Computed values

## wurtzite AlN [P63mc], Si on Al's site next to Ti on Al's site, charge 0, spin 1, about C1 symmetry, nucleus: N with 3 Al at 1.84 to 1.85 Å and 1 Ti at 2.18 Å, 2.18 Å from the atom with the most spin
DFT-HSE06 results
p-projected spin magnetization within the atom's PAW sphere: -0.001 electrons

## theta-Al2O3 [C2/m], Ga on Al's site next to Mg on Al's site, charge 0, spin 1/2, on the Al site with 4 O at a mean 1.77 Å and the Al site with 6 O at a mean 1.93 Å, about C1 symmetry, nucleus: O with 3 Al at 1.76 to 1.90 Å, 2.92 Å from the atom with the most spin
DFT-HSE06 results
remark: HSE06, which gave the structure, may spread the hole too far
p-projected spin magnetization within the atom's PAW sphere: 0.035 electrons

## HfO2 [Pca21], N on O's site next to interstitial H, charge -1, spin 1/2, on the O site with 3 Hf at a mean 2.10 Å, about C1 symmetry, nucleus: O with 3 Hf at 2.02 to 2.18 Å, 3.59 Å from the atom with the most spin
DFT-HSE06 results
remark: this charge is never the stable one; the electron may be partly the host's own
p-projected spin magnetization within the atom's PAW sphere: 0.019 electrons

## cubic yttrium oxide [Ia3̄], substitutional Ni impurity at the Y site, charge -2, spin 1/2, on the Y site with 6 O at a mean 2.28 Å, about C1 symmetry, nucleus: O with 1 Ni at 2.01 Å and 3 Y at 2.22 to 2.31 Å, 2.01 Å from the atom with the most spin
DFT-HSE06 results
p-projected spin magnetization within the atom's PAW sphere: 0.003 electrons

## tetragonal germanium dioxide, substitutional Zn impurity at the Ge site, charge +1, spin 3/2, about C2h symmetry, nucleus: O with 3 Ge at 1.89 to 1.90 Å, 2.62 Å from the atom with the most spin, mean of 4 alike
DFT-HSE06 results
p-projected spin magnetization within the atom's PAW sphere: 0.030 electrons

## ordered Hf₀.₅Zr₀.₅O₂ [Pc], pair made of a substitutional Al impurity at the Zr site and a substitutional La impurity at the Hf site, polar orthorhombic phase, Hf and Zr in alternate (001) planes, charge -1, spin 1/2, about C1 symmetry, nucleus: O with 1 O at 2.11 Å, 1 Zr at 2.12 Å and 2 Hf at 2.13 to 2.17 Å, 2.11 Å from the atom with the most spin
DFT-HSE06 results
remark: this charge is never the stable one
p-projected spin magnetization within the atom's PAW sphere: 0.398 electrons

## MgO [Fm-3m], Ga on Mg's site next to Sc on Mg's site, charge +1, spin 1/2, about C2v symmetry, nucleus: O with 4 Mg at 2.02 to 2.14 Å and 1 Sc at 2.10 Å, 2.36 Å from the atom with the most spin, mean of 2 alike
DFT-HSE06 results
remark: this charge is never the stable one
p-projected spin magnetization within the atom's PAW sphere: 0.063 electrons

## monoclinic ZrO2 [P21/c], Al on Zr's site next to Si on Zr's site, charge 0, spin 1/2, about C1 symmetry, nucleus: O with 4 Zr at 2.14 to 2.36 Å, 2.51 Å from the atom with the most spin
DFT-HSE06 results
remark: a lower, rearranged state exists
p-projected spin magnetization within the atom's PAW sphere: 0.031 electrons

## low quartz (silica), pair made of a substitutional B impurity at the Si site and a substitutional S impurity at the O site, charge +2, spin 1/2, about C1 symmetry, nucleus: O with 1 B at 1.33 Å and 1 Si at 1.65 Å, 2.96 Å from the atom with the most spin
DFT-HSE06 results
p-projected spin magnetization within the atom's PAW sphere: 0.012 electrons